At the r2SCAN level, Sr2CaPbTe4 (P2/m) (+1.5% uniaxial strain along [001]) shows a volume of 36.1 Å³ per atom.

According to PET-OMAD-S (machine-learned potential), CuInTe2 (I-42d) (-3% uniaxial strain along [100], other dimensions held) has a min. optical phonon freq. at Γ (imag. as negative) of 41.57 cm^-1.

At the BEEF-vdW level, NbS2 (R-3m) (at 1 GPa) shows a DOS near EF (about ±0.2 eV) of 0.630 states/eV per atom and an avg. Fermi velocity vF of 4.142 10⁵ m/s.

According to r2SCAN, TlPS2Se2 (P1) (remark: doubtful) has an average electron effective mass of 0.43 m_0.